{"formula": "WV2C3", "sg": "Cm", "xc": "r²SCAN", "electronic DOS in a window of about ±0.2 eV centered on the Fermi energy [states/eV per atom]": 0.784, "free-carrier plasma energy averaged over all directions [eV]": 3.713, "bulk resistivity × MFP, directional mean [10⁻¹⁶ Ω m²]": 9.854}
{"formula": "Cr2Ir", "sg": "Cmcm", "case": "shear strain of +3.38% between the [100] and [010] directions", "xc": "optB88-vdW", "electronic DOS in a window of about ±0.2 eV centered on the Fermi energy [states/eV per atom]": 1.246, "elastic strain energy [meV/atom]": 5.917, "shear stress σ_s [GPa]": 4.328}
{"formula": "In8SnPb", "sg": "C2/m", "case": "(010) plane strained biaxially by -2.4%", "xc": "r2SCAN+SOC", "electronic DOS in a window of about ±0.2 eV centered on the Fermi energy [states/eV per atom]": 0.429}
{"formula": "InGeTe2", "sg": "R-3m", "case": "-1% uniaxial strain along [1-100]", "xc": "LDA", "electronic DOS in a window of about ±0.2 eV centered on the Fermi energy [states/eV per atom]": 0.399, "average Fermi velocity [10⁵ m/s]": 7.715, "elastic strain energy [meV/atom]": 0.403, "σ (uniaxial, tension positive) [GPa]": -0.511}